DFT results

Calculations on BaIr2Zn5 in No. 71 with r2SCAN yield a heat of formation of -0.27 eV per atom.

With r2SCAN, we obtain for Pt2Te in C2/m a Te-site V_zz of 9.53 ×10²¹ V/m² and a tellurium electric field gradient (EFG) asymmetry parameter of 0.59.

Calculations on PSScSe3 in No. 2 with r2SCAN+rVV10 yield a m_h* (DOS) of 2.3 m_e, an effective density of states for holes at T = 300 K of 8.7e+19 cm^-3 and an energy separation between the two highest valence bands of 0.05 eV.

With r2SCAN, we obtain for Ba6InMg in No. 139 an average Bader charge of Ba of 0.52 e, an average Bader charge of Mg of -1.06 e and an average Bader charge of In of -1.87 e.

Calculations on C4SSr5 in No. 8 with r2SCAN+rVV10 yield a net spin moment of 0.08 μB per atom.

Calculations on InSi2Y2 in No. 55 with r2SCAN yield an interband ε_2 at 0.5 eV of 39, an interband ε_2 at 0.75 eV of 37, an interband ε_2 at 1 eV of 30, an interband ε_2 at 1.25 eV of 29, an interband ε_2 at 1.5 eV of 26 and an interband ε_2 at 2 eV of 24.

With r2SCAN+U, we obtain for Na6Ni3MnSb2O12 in P2 a first-neighbor distance r(Sb–O) of 2.00 Å, a first-neighbor distance r(Ni–O) of 2.11 Å, a first-neighbor distance r(Mn–O) of 2.19 Å and a first-neighbor distance r(Na–O) of 2.30 Å.

With r2SCAN, we obtain for Zr3TiSi4 in Pm a minimum Si–Si interatomic distance of 2.44 Å, a first-neighbor distance r(Ti–Si) of 2.65 Å and a first-neighbor distance r(Zr–Si) of 2.68 Å.

Calculations on AgCa2Ga3 in No. 8 with r2SCAN yield a Drude plasma energy ħΩ_p of 4.01 eV, a Fermi-surface rms average of v_F of 5.48 ×10⁵ m/s, a ρ_0 × λ of 19.0 ×10⁻¹⁶ Ω m², a minimum plasma energy ħω_p of 3.27 eV, an ω_p,max of 4.68 eV and an electrical resistivity times electron mean free path (ρ·λ) for transport along the best axis of 14.3 ×10⁻¹⁶ Ω m².

With r2SCAN+rVV10, we obtain for AsAtBa2 in No. 166 a computed band gap of 1.47 eV.

With r2SCAN, we obtain for CFeMn2 in No. 14 a volume per atom of 10.3 A^3/atom.

Calculations on Ge6NV10 in No. 162 with r2SCAN yield a first-neighbor distance r(V–N) of 2.05 Å, a minimum V–V interatomic distance of 2.45 Å and a first-neighbor distance r(V–Ge) of 2.53 Å.

Calculations on MgNi2O3 in No. 164 with r2SCAN+U yield a first-neighbor distance r(Mg–O) of 2.09 Å and a first-neighbor distance r(Ni–O) of 2.10 Å.

With r2SCAN, we obtain for Pt6SnTi in No. 123 a B_0 of 234 GPa.

Calculations on CoSb(PO4)2 in P-1 with r2SCAN+U yield a magnitude of the spin contribution to the cobalt magnetic moment in the presence of SOC of 2.54 μ_B.

Calculations on CaAuBr4 in P21/c with r2SCAN+rVV10 yield a magnitude of the spin contribution to the gold magnetic moment in the presence of SOC of 0.37 μ_B.

Calculations on MoS3TeW in No. 156 with r2SCAN+rVV10 yield an interband ε_2 at 0.5 eV of 0.01, an interband ε_2 at 0.75 eV of 0.11, an interband ε_2 at 1 eV of 4.0, an interband ε_2 at 1.25 eV of 3.3, an interband ε_2 at 1.5 eV of 4.1 and an interband ε_2 at 2 eV of 8.2.

Calculations on MgScZnZr in No. 216 with r2SCAN yield a real part of the dielectric function at 633 nm of -0.98 and an absorptive part ε_2 of the complex permittivity for 633 nm light of 16.

Calculations on K2CdCr2O8·2H2O in No. 2 with r2SCAN yield an occupation n_3p per K atom of 6.0, a barycentre of the filled part of the K 3p band referenced to the valence band edge E_v of -10.79 eV, an occupation n_4d per Cd atom of 9.9, a barycentre of the filled part of the Cd 4d band referenced to the valence band edge E_v of -5.88 eV, an occupation n_3d per Cr atom of 3.9 and a barycentre of the filled part of the Cr 3d band referenced to the valence band edge E_v of -3.44 eV.

With r2SCAN+rVV10, we obtain for La2SrTe4 in No. 63 a m_e*[100] of 0.31 m_e, an electron effective mass along b of 0.86 m_e and an electron effective mass along the c axis of 1.8 m_e.

With r2SCAN+rVV10, we obtain for Br8Ga2Pd in No. 12 a bulk-to-shear modulus ratio of 1.95, a longitudinal elastic wave velocity (v_l) of 2.07 km s⁻¹, a shear sound velocity of 1.14 km s⁻¹, a mean acoustic wave velocity of 1.27 km s⁻¹, a Debye temperature T_D of 121 K and a minimum lattice thermal conductivity of 0.25 W/m·K.

With r2SCAN, we obtain for CaH6IrNa in No. 216 a mean Na Bader volume of 8.6 Å3, a mean Ca Bader volume of 13.2 Å3, a mean Ir Bader volume of 19.7 Å3 and a mean H Bader volume of 8.5 Å3.

With r2SCAN+rVV10, we obtain for IrBi2 in Pnnm a heat of formation of -0.03 eV per atom.

With HSE06, we obtain for FrTl(SeO4)2 in R-3 a computed band gap of 3.84 eV.